DFT results

At the rev-vdW-DF2 level, a sheet of TlInAl2Br8 (P-1) (2 layers) shows an E_vac − E_CBM of 4.07 eV.